Task: estimate the r2SCAN+rVV10 result for MgCl₂·2H₂O (No. 12).
Answer: root-mean-square displacement of magnesium atoms along a at 298 K 0.138 angstrom, square root of the b-axis mean-square displacement of Mg at 298 K 0.117 angstrom, rms thermal displacement of Mg atoms parallel to c at 298 K 0.119 angstrom, root-mean-square displacement of oxygen atoms along a at 298 K 0.190 angstrom, square root of the b-axis mean-square displacement of O at 298 K 0.117 angstrom and rms thermal displacement of O atoms parallel to c at 298 K 0.187 angstrom

Q: What does DFT-r2SCAN give for Al2GeS (I-42d)?
A: The maximum squared thickness-shear coupling factor is 0.9 %, the maximum e31,f of a clamped film is 0.21 C/m² and the energy harvesting figure of merit in the optimum orientation is 0.4 GPa.